First-principles data

| Compound | Symmetry | Case | Functional | Remark | Result |
|---|---|---|---|---|---|
| fluorinated (-111) surface of monoclinic HfO₂ with 18.3 F atoms per nm² | - | surface Hf atom (bonded to 3 O and 4 F, and to F of the adsorbate; 2.1 Å below the adsorbate-free surface's top heavy atom) beside intact adsorbed HF, surface concentration Γ = 0.76 nm⁻² | r²SCAN ΔSCF on r²SCAN+rVV10 geometries | its lab check passed, but had no case like this; the surface is metastable, as it has a lower form; a bond of the surface opens; less sure for a transition metal in a compound | Hf 4f7/2 binding energy shift relative to the substrate peak 1.10 eV; Hf 4f7/2 XPS shift due to initial-state effects, measured from the substrate's own peak 0.77 eV; final-state component of the Hf 4f7/2 CLS (referenced to the substrate line) 0.33 eV |
| InAl₃As₄ | P-43m, #215 | tantalum in an interstitial position, alloy with ordered site occupancies | DD-RSH-CAM | a lower state may be missing; spin-orbit coupling matters here, and is left out; less sure for a partly filled d or f shell; this method missed its lab check | E(1+/2+) - E_VBM 1.19 eV; E_CBM - E(1+/2+) 1.06 eV; E(0/1+) - E_VBM 1.62 eV; donor ionization energy (0/1+) 0.63 eV; acceptor ionization energy (1-/0) 2.09 eV; E_CBM - E(1-/0) 0.17 eV |